We ran RPBE//r2SCAN+rVV10 on the reaction Zr(C2H5)3* + F* + C2H6(g) → Zr(C2H5)4* + HF(g) at a top Zr atom (originally bonded to 6 F; already out on the surface, 6.4 Å from its lattice site) on fluorinated (-111)-oriented slab of monoclinic ZrO2 with 18.0 × 10¹⁴ fluorine atoms per cm² (reconstructed surface, 1.33 nm² cell) (remark: not checked against measurements; includes a rearrangement of the surface; the surface has many rebuilt forms, and lower ones may exist; the surface is metastable, as it has a lower form) and found that its ΔE_rxn for the ligand-uptake step is 3.25 eV. We ran r2SCAN+rVV10 on the reaction Ga(C2H5)2* + F* + Zn(C2H5)2(g) → Ga(C2H5)3* + ZnF(C2H5)(g) at a top Ga atom (originally bonded to 6 F) on sixfold-coordinated site on GaF3(01-12) (surface area of 2.01 nm² per cell) (remark: not checked against measurements; a state may be metastable) and found that its ΔE_rxn for the ligand-uptake step is -0.07 eV. We ran ωB97M-V//r2SCAN+rVV10 on the reaction Zr* + F* + SiBr4(g) → ZrBr* + SiFBr3(g) at the added Zr atom (originally bonded to 6 F) on β-ZrF4(100) plus one ZrF4 formula unit (surface area of 1.54 nm² per cell) (remark: not checked against measurements) and found that its ΔE_rxn for the ligand-uptake step is -0.23 eV. When the reaction La* + Cl* + C2H6(g) → La(C2H5)* + HCl(g) at a top La atom (originally bonded to 8 Cl) on (10-10) surface of LaCl3 (surface area of 1.96 nm² per cell) is calculated with HSE06-D3(BJ)//r2SCAN+rVV10 (remark: not checked against measurements), the ΔE_rxn for the ligand-uptake step is 2.86 eV. When the reaction Al* + F* + H2O(g) → Al(OH)* + HF(g) at a top Al atom (originally bonded to 5 F) on alpha-AlF3 (01-12), 5-fold coordinated site (surface area of 1.92 nm² per cell) is calculated with HSE06-D3(BJ)//r2SCAN+rVV10 (remark: not checked against measurements), the ΔE_rxn for the ligand-uptake step is 0.06 eV. When the reaction Sc(NMe2)2* + F* + HNMe2(g) → Sc(NMe2)3* + HF(g) at a top Sc atom (originally bonded to 5 F) on five-coordinate site of ScF3(100) (surface area of 1.62 nm² per cell) is calculated with r2SCAN+rVV10 (remark: not checked against measurements; a state may be metastable; includes a rearrangement of the surface), the ΔE_rxn for the ligand-uptake step is 1.61 eV.